Simulation summary

crystal	theory	nearest surface Si distance from adsorbate Ir [Å]	nearest-neighbour distance from adsorbate Ir to surface Ir [Å]	adsorbate Ir–C bond length [Å]	adsorbate C–O bond length [Å]
adsorbed Ir(CO) on the Si-terminated (011) facet of IrSi (axes chosen so that b < a < c)	rev-vdW-DF2	2.29	2.68	1.86	1.16